First-principles data

1. KNaGa2O4 (C2221): HSE06 net magnetic moment μ 0.0 Bohr magnetons per atom
2. Fe1 Mn1 O4 Y1 (C2/m): r²SCAN min(E<sub>non</sub>-FM) − E<sub>FM</sub> -199 meV per magnetic atom